Simulation summary

Calculations on Ag6AlGa5 in C2/m, No. 12 with DFT-r2SCAN yield a 450 nm reflectance of 80 %, a 550 nm reflectance of 81 %, a 633 nm reflectance of 79 % and a 650 nm reflectance of 78 %.

With DFT-r2SCAN, we obtain for B4BaPt4 in I4/m, No. 87 a nearest-neighbour Pt–B distance of 2.11 Å and a nearest-neighbour Ba–B distance of 3.29 Å.

With r2SCAN+rVV10, we obtain for Cl6Cs3Cu2K in P-3m1, No. 164 an electron effective mass in the ab plane of 0.56 m0 and an effective mass of electrons along the crystallographic c axis of 0.61 m0.

With DFT-r2SCAN, we obtain for K3NaSi4 in P21/c a n(K 3p) per atom summed over filled states of 6.0, an occupied K 3p band center relative to the valence band maximum of -14.63 eV, a n(Si 3p) per atom summed over filled states of 3.1 and an occupied Si 3p band center relative to the valence band maximum of -1.69 eV.

Calculations on S2Sc6SiTe3 in C2/m, No. 12 with DFT-r2SCAN yield an EFG tensor eigenvalue Vzz for Si of 0.32 ×10²¹ V/m², an EFG asymmetry parameter η at the Si site of 0.16, an EFG tensor eigenvalue Vzz for S of -0.74 ×10²¹ V/m², an EFG asymmetry parameter η at the S site of 0.01, a magnitude of the S quadrupole coupling constant of 1.24 MHz and a S NQR frequency ν_NQR (highest line) of 0.622 MHz.

Calculations on Br4CuNa3 in I-42m, No. 121 with r2SCAN+rVV10 yield a heat of formation of -1.31 eV per atom.

With DFT-r2SCAN, we obtain for BiC2PZr4 in P-6m2, No. 187 a N_4d(EF) of Zr in states/(eV·Zr atom) of 0.62, a N_2p(EF) of C in states/(eV·C atom) of 0.10, a N_6s(EF) of Bi in states/(eV·Bi atom) of 0.055, a N_6p(EF) of Bi in states/(eV·Bi atom) of 0.61 and a N_3p(EF) of P in states/(eV·P atom) of 0.14.

With DFT-r2SCAN, we obtain for CuPSe in Pnma, No. 62 an elastic constant C44 of 38.5 GPa, an elastic constant C55 of 45.7 GPa and an elastic constant C66 of 20.4 GPa.